Task: estimate the LDA+SOC result for zinc-blende AlP (F-43m).
Answer: hole effective mass (harmonic mean over directions) 0.345 m₀

Task: estimate the PBEsol result for rhombohedral HfSiC2 (R3m) (remark: doubtful).
Answer: hole effective mass (harmonic mean over directions) 1.215 m₀

Task: estimate the TASK result for double perovskite cesium sodium yttrium chloride (remark: doubtful).
Answer: hole effective mass (harmonic mean over directions) 2.057 m₀

Q: What does r2SCAN+D3(BJ) give for hexagonal cadmium(II) sulfide (P63mc) (on the lattice of CdSe)?
A: The hole effective mass (harmonic mean over directions) is 0.390 m₀.
In experiments on unstrained CdS (wurtzite, P63mc), the hole mass is 0.8 m_e.

Task: estimate the PBEsol result for α-lithia (-2% biaxial strain in the (001) plane).
Answer: hole effective mass (harmonic mean over directions) 1.315 m₀, energy relative to the unstrained structure 4.658 meV atom⁻¹ and ⟨σ_∥⟩ (tension positive) -4.800 GPa

Task: estimate the PBEsol result for cubic boron arsenide (-1.5% biaxial strain in the (001) plane).
Answer: hole effective mass (harmonic mean over directions) 0.228 m₀, energy relative to the unstrained structure 6.230 meV atom⁻¹ and ⟨σ_∥⟩ (tension positive) -4.940 GPa

Q: What does WC give for Sr3PbTe4 (Pm-3m)?
A: The hole effective mass (harmonic mean over directions) is 0.384 m₀.

Q: What does PBEsol give for beta-strontium cyanamide?
A: The hole effective mass (harmonic mean over directions) is 0.859 m₀.

Task: estimate the PBE+D3(BJ) result for zincblende cadmium telluride (F-43m) (+0.5% biaxial strain in the (001) plane).
Answer: hole effective mass (harmonic mean over directions) 0.154 m₀
Experimentally, unstrained CdTe (F-43m) has a hole mass of 0.63 m_e.

Task: estimate the PBEsol result for In2AlSb3 (I-4m2) (on the lattice of Ga2AlSb3).
Answer: hole effective mass (harmonic mean over directions) 0.123 m₀

Q: What does LDA give for 3C-silicon carbide (F-43m) (-1% uniaxial strain along [110])?
A: The hole effective mass (harmonic mean over directions) is 0.523 m₀, the energy relative to the unstrained structure is 1.557 meV atom⁻¹ and the applied uniaxial stress (σ > 0 for tension) is -4.989 GPa.
In the lab, unstrained SiC (3C, F-43m) shows a hole mass of 0.45 m_e.

Task: estimate the r²SCAN result for CaZn2P2 (P-3m1) (-3% uniaxial strain along [0001], other dimensions held).
Answer: hole effective mass (harmonic mean over directions) 0.270 m₀, energy relative to the unstrained structure 7.230 meV atom⁻¹ and applied uniaxial stress (σ > 0 for tension) -4.319 GPa